With RPBE on rescaled r²SCAN geometries, we obtain for a neutral Si vacancy in CoSi2 (Fm-3m) (removed Si referred to the pure element) (remark: not checked against measurements) a defect formation enthalpy ΔH_f of 2.00 eV.

With PBEsol on rescaled r²SCAN geometries, we obtain for a neutral vacancy on the Ti sublattice (V_Ti) in CoTi (Pm-3m, no. 221) (reconstructed geometry, one Co leaves its site to form an antisite Co_Ti, μ_Ti = μ(pure Ti)) (remark: not checked against measurements; run without spin, though r2SCAN and PBEsol would make the crystal ferromagnetic; the whole cell distorts around the lone vacancy, so it may depend much on the cell's size) a defect formation enthalpy ΔH_f of 1.60 eV.